compound  space group  system  method  remark  result  experiment
CCdCr2  R3m, no. 160  -  rMS-RPBEl  -  total magnetic moment per atom 0.61 μB/atom  -
C5H5N3O  P-1, no. 2  -  DD-r2SCANH  -  computed energy band gap 5.76 eV  -
As3BGa4N2  R3m, no. 160  -  r²SCAN  -  V/N 17.0 Å³/atom  -
Lu2Ni2Zn  Immm, no. 71  -3% axial strain in the [100] direction  HSE06  -  V/N 17.5 Å³/atom  -
Sr2Pd3CuBi4  P-4m2  -0.8% uniaxial strain along [100]  MACE-MPA-0 (machine-learned potential)  -  E_strain 0.232 meV per atom; σ_uniaxial (tensile > 0) -0.354 GPa  -
AgCu2GaS4  Pmn2_1, no. 31  -  PET-MAD-S 1.6 (machine-learned potential)  -  arithmetic mean of the Voigt and Reuss shear moduli 17.42 GPa; aggregate Young's modulus Y (VRH) 48.43 GPa; Hill-averaged Poisson ratio 0.390; polycrystalline P-wave velocity 4.553 km/s; transverse wave speed cT in a polycrystalline solid 1.936 km/s; Debye temperature derived from elastic moduli 242.8 K  -
AgC2N2Na  R-3m, no. 166  -  HSE06  -  computed energy band gap 3.60 eV  -
Al6SSe5  P3m1, no. 156  under biaxial strain of -3% in the (0001) plane  EV93  doubtful  effective mass of electrons 0.64 m_e  -
Ga6AlAsSb6  Imm2  -  HSE06  -  computed energy band gap 0.87 eV  -
Nb2MoSi2  P4/mbm  -  HSE06  without LO-TO splitting  ω_max(Γ) 478 cm^-1  -
GdCu2  Imma  -1.5% biaxial strain in the (001) plane  GGA-PBEsol  -  total magnetic moment per atom 2.39 μB/atom  -
Sr2Ni3ZnGa4  P-4m2  -  WC  doubtful: it includes the strain energy of another functional's geometry  formation enthalpy -0.37 eV/atom  -
HfPtS3Te  P3m1  +4.5% uniaxial strain along [0001]  LDA  -  V/N 22.0 Å³/atom  -
GeSi  P6_3mc, no. 186  -  HSE06  -  density 3.914 g/cc; avg. NN distance rNN 2.401 Å; lattice parameter a 3.920 Å; unit-cell parameter c 19.27 Å; mean Ge-site bond distance (CN = 4) 2.403 Å  -
GeRu  P6_3/mmc, no. 194  initialized in the wurtzite phase  CHGNet 0.3.0 (machine-learned potential)  -  total energy with respect to the P213 structure 536.8 meV per atom  -
CuPtZr4  I422, no. 97  -  MACE-MPA-0 (machine-learned potential)  without LO-TO splitting  ω_max(Γ) 204 cm^-1  -
Cr3Ta4  I4/mmm, no. 139  -  PET-OMat-S (machine-learned potential)  -  arithmetic mean of the Voigt and Reuss shear moduli 59.96 GPa; aggregate Young's modulus Y (VRH) 164.2 GPa; elastic constant C11 334.8 GPa; elastic constant C12 149.2 GPa; elastic constant C13 146.2 GPa; elastic constant C33 335.7 GPa  -
Mg3Rh2  P-3m1, no. 164  -  HSE12s  -  V/N 17.5 Å³/atom  -
FeRuZn6  Cmcm, no. 63  -  r²SCAN  -  lattice parameter a 5.277 Å; cell length b 15.33 Å; unit-cell parameter c 5.265 Å; density 8.565 g/cc; avg. NN distance rNN 2.608 Å; shortest center-to-vertex distance in the Zn coordination polyhedron 2.581 Å  -
Mo4Re  I4/m, no. 87  -  GGA-PBEsol  -  mean density of states in a window of roughly ±0.2 eV centred on EF 0.823 states/eV per atom  -
Al2Te3  I41md  -  r²SCAN  -  formation enthalpy -0.54 eV/atom  Al2Te3 (phase not stated): formation enthalpy = -78 kcal/mol (298 K, combustion microbomb calorimetry)
Ba3FeMn2O9  P3m1, no. 156  under biaxial strain of +0.75% in the (0001) plane  r²SCAN  -  out-of-plane strain normal to (0001) -0.183 %  -
As3B2Ga3N3Sb  P31m, no. 157  -  LDA  -  mean density of states in a window of roughly ±0.4 eV centred on EF 0.217 states/eV per atom  -
Li2SnGeO4  Cm  -  SevenNet-0 (machine-learned potential)  -  formation enthalpy -1.77 eV/atom  -
B1 carborundum  -  -  MS-B86bl  -  mean density of states in a window of roughly ±0.2 eV centred on EF 0.128 states/eV per atom; total energy with respect to the R3m structure 759.0 meV per atom  -
Co2MgTa  Fm-3m, no. 225  lattice parameters set to MgTaIr2 values  HSE06  -  computed energy band gap 0.00 eV  -
GaPu  Pm-3m, no. 221  -  HSE06  -  mean density of states in a window of roughly ±0.2 eV centred on EF 1.468 states/eV per atom; near-EF spin polarization 64.49 %; maximum local spin moment 4.979 Bohr magnetons  -
InAl3N3As  P3m1  -  SCAN+rVV10  -  mean density of states in a window of roughly ±0.2 eV centred on EF 0.114 states/eV per atom  -
CrMo2N  P6_3/mmc, no. 194  -  SevenNet-0 (machine-learned potential)  -  elastic constant C44 4.66 GPa; Hill-averaged Poisson ratio 0.451  -
C2HCl5  Pnma, no. 62  -  rVV10  -  V/N 20.6 Å³/atom  -
Rh4CuAl3  Pmmm  at 4.5 GPa  r²SCAN  -  computed energy band gap 0.00 eV  -
Co3Ni2Pt  P2/m, no. 10  uniaxial ε_[010] = +2.25%, ε⊥ = 0  r²SCAN  -  computed energy band gap 0.00 eV  -